{"formula": "rhombohedral ordered Ta₀.₅Nb₀.₅C", "sg": "R3m", "case": "(112̄0) surface plane, film 7.7 angstroms in thickness", "xc": "HSE12s+SOC", "work function [eV]": 4.02}
{"formula": "trigonal Sn₂Ti₂ZrS₁₀", "sg": "P3m1", "case": "bromine replacing sulfur (site 6 of 10), substituted fraction x = 1/30", "xc": "LDA", "remark": "doubtful: it includes the strain energy of another functional's geometry", "substitution energy [eV]": -0.09}
{"formula": "tetragonal WV₈", "sg": "I4/mmm", "xc": "PBEsol", "volume [Å³ per atom]": 13.3}
{"formula": "CaYCu2Ge2", "sg": "P-3m1", "case": "neutral Y-on-Cu antisite, 24-atom cell, from the pure elements", "xc": "r²SCAN+SOC", "remark": "doubtful: it includes the strain energy of another functional's geometry", "defect formation energy [eV]": 0.91}
{"formula": "orthorhombic ZrSbSe", "sg": "Immm", "case": "(1 0 0) surface plane, film 3.8 angstroms in thickness", "xc": "PBEsol", "density of states within about 0.2 eV of the Fermi level [states/eV per atom]": 0.211}
{"formula": "hexagonal PtRhLa₂P₂", "sg": "P6̄m2", "case": "(112̄0) surface plane, film 8.3 angstroms in thickness", "xc": "r²SCAN+D3(BJ)", "calculated band gap [eV]": 0.00}
{"formula": "MgAs2O6", "sg": "P-31m", "case": "(11-20) surface, 7.2 Å film", "xc": "r2SCAN", "electron affinity [eV]": 5.45}
{"formula": "hexagonal Al₃CuLiNiZr₃", "sg": "P6̄2c", "xc": "PBEsol", "density of states within about 0.4 eV of the Fermi level [states/eV per atom]": 0.638, "energy of mixing from Zr3NiCu2Al3 and Zr3NiLi2Al3 in the P-62m structure [meV/atom]": 6.871}
{"formula": "triclinic YCs₃F₆", "sg": "P1̄", "xc": "HSE06", "calculated widest gap near the Fermi level [eV]": 8.056, "calculated gap between filled and empty levels [eV]": 8.056}
{"formula": "Mo", "case": "(001) film, about 8 Å thick, with Fe for the outermost Mo", "xc": "r2SCAN", "net moment [μB per atom]": 0.36}
{"formula": "tetragonal Pt₄BaSi₄", "sg": "I4/m", "case": "(1 0 0) surface plane, film 12.7 angstroms in thickness", "xc": "HSE06", "calculated band gap [eV]": 0.00}
{"formula": "tetragonal YLa₆S₈", "sg": "I4/mmm", "case": "neutral lanthanum vacancy, 30-site supercell, all Δμ = 0 relative to the elemental phases", "xc": "r2SCAN", "remark": "doubtful", "defect formation energy [eV]": 2.71}
{"formula": "monoclinic NbMoAs₃", "sg": "C2/m", "case": "germanium replacing arsenic (next to 3 Mo and 1 Nb), substituted fraction x = 1/18", "xc": "rev-vdW-DF2", "density of states within about 0.4 eV of the Fermi level [states/eV per atom]": 0.480}
{"formula": "Mg4La2PtPd", "sg": "Amm2", "case": "Ba substituting for La (next to 10 Mg and 3 Pd), 1 in 6", "xc": "r2SCAN", "substitution energy [eV]": 0.69}
{"formula": "hexagonal InZr₄N₃", "sg": "P6₃/mmc", "case": "oxygen replacing nitrogen (site 2 of 2), substituted fraction x = 1/18", "xc": "LDA", "remark": "doubtful: it includes the strain energy of another functional's geometry", "substitution energy [eV]": -0.93}
{"formula": "hexagonal Co₃Fe₂", "sg": "P6̄m2", "case": "iridium replacing cobalt (site 4 of 4), Ir doping level: 16.7%", "xc": "PBEsol+SOC", "density of states within about 0.4 eV of the Fermi level [states/eV per atom]": 1.457, "net spin moment of the cell [μB]": 17.82, "largest spin moment on one atom [μB]": 2.463, "largest orbital moment on one atom, in size [μB]": 0.084}
{"formula": "rhombohedral ZrY₂CaO₆", "sg": "R3", "case": "titanium replacing yttrium (site 2 of 2), substituted fraction x = 1/8", "xc": "r2SCAN", "net spin moment of the cell [μB]": 1, "largest spin moment on one atom [μB]": 0.736}
{"formula": "Zr3Nb2Ge3", "sg": "P63/mcm", "case": "Ga substituting for Ge, 1 in 12", "xc": "PET-MAD-S 1.6 (machine-learned potential)", "substitution energy [eV]": 0.42}
{"formula": "monoclinic RhInBr₆", "sg": "C2", "case": "atomically thin sheet, 2-layer-thick film", "xc": "HSE06+D3", "calculated band gap [eV]": 3.24}
{"formula": "In3GaAsPSb2", "sg": "Amm2", "xc": "PET-MAD-S 1.6+D3(BJ) (machine-learned potential)", "energy of formation [eV per atom]": -0.23}
{"formula": "tetragonal Cu₂HfSi₂", "sg": "I4/mmm", "case": "zinc replacing silicon, substituted fraction x = 1/10", "xc": "PBEsol", "substitution energy [eV]": 0.06}
{"formula": "triclinic Ge₃Se₅O", "sg": "P1", "xc": "AM05", "remark": "doubtful: it includes the strain energy of another functional's geometry", "energy of mixing from GeO2 and GeSe2 in the P3121 structure [meV/atom]": 40.09}
{"formula": "tetragonal V₃Ti", "sg": "P4/nmm", "case": "(0 0 1) surface plane, film 12.5 angstroms in thickness", "xc": "HSE06", "calculated band gap [eV]": 0.00}
{"formula": "cubic Pd₆BBi₂", "sg": "Fm3̄m", "case": "(1 1 1) surface plane, film 4.8 angstroms in thickness", "xc": "PBEsol", "surface energy [J/m²]": 0.94}